Computed values

Crystal & Symmetry & Case & Method & d(Ga–As) of the most stretched bond at tensile strain ε = 12.5% [angstrom] & d(Ga–As) of the most stretched bond at tensile strain ε = 15% [angstrom] & d(Ga–As) of the most stretched bond at tensile strain ε = 16.5% [angstrom] & d(Ga–As) of the most stretched bond at tensile strain ε = 17.5% [angstrom] & d(Ga–As) of the most stretched bond at tensile strain ε = 18.8% [angstrom] & d(Ga–As) of the most stretched bond at tensile strain ε = 20% [angstrom] \\
\hline
gallium(III) arsenide (GaAs) & F-43m & ordered alloy with Zn substituting for 1 of 8 Ga atoms, Ga7ZnAs8 (F-43m), uncharged cell, stretched in the [111] direction with all other strains free to relax & r²SCAN & 2.714 & 2.808 & 2.890 & 2.949 & 3.013 & 3.557 \\